Calculated properties

Crystal; System; Theory; Remark; Quadrupole coupling constant C_Q of ¹¹⁵In [MHz]
amorphous InGaZnO4 of low density (5.53 g/cm³); "In atom (bonded to 6 O; to 5 O without the defect; 2.60 Å from the defect) at interstitial H (charge +1; as a hydroxyl; nearest metals In at 2.6 Å, In at 2.7 Å, Zn at 2.8 Å, Zn at 3.0 Å and In at 3.1 Å)"; HSE06 on r²SCAN geometries; "such values missed their lab check, which had only other elements; a learned potential made the glass"; -159